DFT results

Q: What does r2SCAN+rVV10 give for NaSrBiO3 [P21/c]?
A: The rigidity modulus is 32 GPa and the Young's modulus E is 78 GPa.

Q: What does r2SCAN give for rhombohedral BaLaAlHfO6 [No. 146]?
A: The crystal density is 7.57 g/cm3, the decomposition energy ΔE_d (compound minus competing phases) is 89 meV per atom and the cohesive energy is 6.84 eV/atom.

Task: estimate the DD-r2SCANH with spin-orbit coupling result for cubic KBiSe2 [No. 227].
Answer: excess of the smallest direct bandgap over the fundamental bandgap at the DD-r2SCANH level 0.25 eV

Q: What does r2SCAN give for the (112) tetragonal Cu4Te2SCl surface [No. 121] (slab: large)?
A: The r²SCAN adsorption energy of H is -0.56 eV, the OOH adsorption energy (r2SCAN) is 4.17 eV and the ΔE(H*) − ΔE(OOH*) computed with r2SCAN is -4.73 eV.

Q: What does HSE06 give for hexagonal Pr7Hf3H3Se15 [No. 176] (remark: 4f levels left out)?
A: The computed bandgap is 0.73 eV.

Q: What does HSE06 give for Bi4AlGe4O14(AsO4) [P-1]?
A: The formation energy from the elements is -1.58 eV/atom.

Task: estimate the r2SCAN result for the (0001) trigonal Hf2Zr2Pb2C3 surface [No. 164].
Answer: work function 4.84 eV

Q: What does r2SCAN give for hexagonal Th5Sn3 [No. 193]?
A: The magnetic moment is 0.00 μB/atom.

Task: estimate the r2SCAN result for rhombohedral Ca6Mg21Si2 [No. 160].
Answer: rigidity modulus 21 GPa and Young's modulus E 53 GPa

Task: estimate the r2SCAN result for the (101) orthorhombic VO surface [No. 59].
Answer: surface formation energy 1.40 J/m^2

Q: What does r2SCAN+D4 give for tetragonal GeSeS [No. 137]?
A: The computed bandgap is 1.17 eV.

Q: What does r2SCAN+rVV10 give for the (001) monoclinic Nb2WSe2S4 surface [No. 8]?
A: The surface formation energy is 0.20 J/m^2.